Eu$_{2}$In$_{6}$Cd (No. 164) was studied in r2SCAN meta-GGA, where its DOS within ~0.2 eV of E$_{F}$ equals 0.703 states/eV per atom, its spin polarization P close to the Fermi level equals 38.82 %, its G$_{H}$ equals 17.24 GPa, its E$_{VRH}$ equals 45.94 GPa, its elastic stiffness constant C$_{11}$ equals 69.93 GPa and its elastic stiffness constant C$_{12}$ equals 34.38 GPa.
YbPt$_{5}$ (No. 191) (+1.6% uniaxial strain along [0001]) was studied in DFT (PBEsol) (remark: doubtful: two programs disagree under PBEsol), where its DOS within ~0.2 eV of E$_{F}$ equals 0.598 states/eV per atom and its strain energy E$_{s}$ equals 4.539 meV/atom.
YNi2Ga (P63/mmc) was studied in WC, where its DOS within ~0.2 eV of E$_{F}$ equals 0.565 states/eV per atom.
Ta$_{4}$Rh (No. 87) was studied in BEEF-vdW, where its DOS within ~0.2 eV of E$_{F}$ equals 0.711 states/eV per atom.
MnNiGe$_{4}$ (No. 123) was studied in DFT-LDA, where its DOS within ~0.2 eV of E$_{F}$ equals 0.702 states/eV per atom, its spin polarization P close to the Fermi level equals -10.26 % and its largest on-site spin moment equals 2.498 μ_B.
Within HSE06 hybrid DFT, InMgSb (No. 160) (-3.6% biaxial strain in the (0001) plane, other dimensions held) is found to have a DOS within ~0.2 eV of E$_{F}$ of 0.281 states/eV per atom.
Within DFT (PBEsol), MnTeS$_{2}$ (No. 166) (-2% biaxial strain in the (0001) plane) is found to have a DOS within ~0.2 eV of E$_{F}$ of 0.660 states/eV per atom, an average band velocity magnitude at E$_{F}$ of 4.205 10⁵ m/s, a spin polarization P close to the Fermi level of -36.52 %, a largest on-site spin moment of 2.017 μ_B, an E$_{MCA}$/V (easy axis positive) of -1.029 MJ/m³ and an orbital magnetic moment of the most magnetic element of 0.014 μ_B.
Within DFT (PBEsol), CeAg3As2 (P-3m1) (remark: doubtful) is found to have a DOS within ~0.2 eV of E$_{F}$ of 1.562 states/eV per atom.
Within DFT (PBEsol), Nb$_{2}$C (No. 164) (+1% biaxial strain in the (11-20) plane) is found to have a DOS within ~0.2 eV of E$_{F}$ of 0.483 states/eV per atom, an average band velocity magnitude at E$_{F}$ of 2.833 10⁵ m/s, a strain energy E$_{s}$ of 3.852 meV/atom and a mean biaxial stress (tension positive) of 4.480 GPa.
Within r2SCAN+rVV10, HfMoS$_{3}$Te (No. 156) is found to have a DOS within ~0.2 eV of E$_{F}$ of 0.383 states/eV per atom.
Within HSE06 hybrid DFT, Ba2PtNiSb2 (P-6m2) is found to have a DOS within ~0.2 eV of E$_{F}$ of 0.572 states/eV per atom, a spin polarization P close to the Fermi level of -29.87 % and a largest on-site spin moment of 0.179 μ_B.
Within DFT (PBEsol), ZrIrCo$_{4}$ (No. 216) (+0.5% uniaxial strain along [001]) is found to have a DOS within ~0.2 eV of E$_{F}$ of 1.268 states/eV per atom, a spin polarization P close to the Fermi level of -64.30 %, a largest on-site spin moment of 1.450 μ_B, an E$_{MAE}$ (easy axis > 0) of 0.036 meV/atom, an E$_{MCA}$/V (easy axis positive) of 0.458 MJ/m³ and an orbital magnetic moment of the most magnetic element of 0.058 μ_B.
CaPdAl$_{2}$Ge (No. 107) was studied in HSE06 hybrid DFT, where its DOS within ~0.2 eV of E$_{F}$ equals 0.181 states/eV per atom.
LaAlC (No. 63) was studied in HISS, where its DOS within ~0.2 eV of E$_{F}$ equals 0.115 states/eV per atom.
Within r2SCAN+rVV10, WRuCu (No. 107) (+2% biaxial strain in the (110) plane) is found to have a DOS within ~0.2 eV of E$_{F}$ of 0.908 states/eV per atom and an average band velocity magnitude at E$_{F}$ of 2.165 10⁵ m/s.
Within OFR2, MnP-type IrSi (No. 62) (+3% uniaxial strain along [010]) is found to have a DOS within ~0.2 eV of E$_{F}$ of 0.502 states/eV per atom, a strain energy E$_{s}$ of 3.508 meV/atom and a tension-positive uniaxial stress of 1.966 GPa.